HSE06//r2SCAN+rVV10 gives a rearranged bare (010)-oriented beta-Ga$_2$O$_3$ surface that has adsorbed 2.9 × 10¹⁴ HF molecules/cm² (1.37 nm² cell) (remark: a rebuilt layer, which a real surface needn't reach) a vacuum-level shift ΔE$_{vac}$ from the unmodified surface, with the slab-interior potential as reference of -1.38 eV.

PBEsol at r2SCAN's lattice gives H$_{i}$ in sphalerite-type CdTe (charge -1, C2v symmetry, local vibrational mode: the 2nd highest of 3) an ω$_{harm}$ (64-site cell, 1 k-point) of 815 cm⁻¹.

rev-vdW-DF2 gives CH3CH2CH3 adsorbed on Al-terminated θ-CuAl2(001) (remark: this method missed its lab check) a ΔE$_{ads}$ (negative for stable adsorption) of -0.28 eV and an E$_f$ (vs. CH$_4$(g), H$_2$(g)) of 1.05 eV.

HSE predicts that an O vacancy with added N near the interface of amorphous HfO2 on amorphous InGaZn4O7 (0.6 Å into the amorphous InGaZn4O7 from interface 1) (remark: one site in one model; this method missed its lab check) has an isotropic N-14 hyperfine coupling constant of the atom with the largest spin density, charge state 0 of 27.4 MHz.

r2SCAN+rVV10 predicts that gaseous AlFCl2 has a dimer formation energy from two monomers per dimer, negative if bound of -2.11 eV.

PBE0-D3(BJ)/SMD//B3LYP-D4 with no outer waters gives the aqueous conversion of [Zr(C2O4)(H2O)6]²⁺ (dodecahedral, singlet, ligand bound by 2 carboxyl O) to [Zr(C2HO4)(OH)(H2O)4]²⁺ (pentagonal bipyramidal, singlet, ligand bound by 2 carboxyl O, protonated at carboxyl O) (balanced by liquid water; ligand, in any protonation state: oxalate) (remark: not checked against measurements) a standard Gibbs free energy change at 25 °C of 20.1 kJ/mol.

LAK on r2SCAN geometries predicts that a hydroxyl's H at interstitial H (charge +1) in amorphous indium gallium zinc oxide with an atomic ratio of In:Ga:Zn = 1:3:6 (remark: such values missed their lab check, which had only other elements; a learned potential made the glass; some sites aren't minima in HSE06; some sites include a lasting rearrangement of the glass) has a mean abs(C_Q) for ²H over 15 sites of 0.229 MHz, a min abs(C_Q) for ²H over 15 sites of 0.134 MHz, a ²H nuclear quadrupole coupling constant C_Q (absolute value, maximum over 15 sites) of 0.306 MHz, a site-to-site variation in the absolute ²H quadrupole coupling constant C_Q (1σ, 15 sites) of 0.060 MHz, a ²H nuclear quadrupole coupling constant C_Q for H on O coordinated to 1 Ga and 1 Zn (mean absolute value, 3 sites) of 0.256 MHz and a ²H nuclear quadrupole coupling constant C_Q for H on O coordinated to 1 In and 2 Zn (mean absolute value, 3 sites) of 0.209 MHz.

rev-vdW-DF2//r2SCAN+rVV10 gives the reaction Cu(CO)2* + I* → Cu vacancy + CuI(CO)2(g) at a top Cu atom (originally bonded to 3 I) on (110) CuI surface (1.52 nm² cell) (remark: not checked against measurements; a state may be metastable; includes a rearrangement of the surface; the vacancy's form may be peculiar to r2SCAN+rVV10) an energy change on desorption of the etch product of 1.93 eV.